Calculated properties

1. Nb2VMo (Fm-3m), (110) surface, 4.5 Å film: BLYP (remark: doubtful: it includes the strain energy of another functional's geometry) γ_surf 1.94 J m-2
2. Ag2Au6Zn3 (C2/m), (100) face, t_film = 9.2 Å: SG4 (remark: doubtful: it includes the strain energy of another functional's geometry) γ_surf 1.25 J m-2
3. ordered BeSe0.5Te0.5 (I-42d), (110) face, t_film = 7.6 Å: HSE03 (remark: doubtful: it includes the strain energy of another functional's geometry) γ_surf 0.46 J m-2
4. Bi2F8Fe (C2/m), (010) face, t_film = 3.7 Å: HISS (remark: doubtful: it includes the strain energy of another functional's geometry) γ_surf 0.33 J m-2
5. GePt4Y (Pmma), (001) face, t_film = 13.7 Å: HSE06 (remark: doubtful: it includes the strain energy of another functional's geometry) γ_surf 0.96 J m-2
6. Co8Cu (I4/mmm), (001) surface, 3.5 Å film: PBEsol γ_surf 2.76 J m-2
7. Hf2Si2Ta (P4/mbm), (100) face, t_film = 10.2 Å: PET-OMat-S (machine-learned potential) γ_surf 2.50 J m-2
8. TiTaMo3 (Fmm2), (010) surface, 9.1 Å film: r²SCAN γ_surf 2.62 J m-2
9. PbS2SeSn2 (Cmc2_1), (110) face, t_film = 17.0 Å: r²SCAN (remark: doubtful: the cells may differ in a second way, such as a distortion that only some of them made, so their differences needn't come from the stated change) γ_surf 0.02 J m-2
10. Ba2O2S2Si (P2_1/m), (010) face, t_film = 9.1 Å: r2SCAN+D4 γ_surf 0.61 J m-2
11. TiNiP (Pnma), (001) surface, 13.7 Å film: PBEsol γ_surf 2.50 J m-2
12. AsCaHZn (R-3m), (11-20) face, t_film = 10.2 Å: r²SCAN γ_surf 0.73 J m-2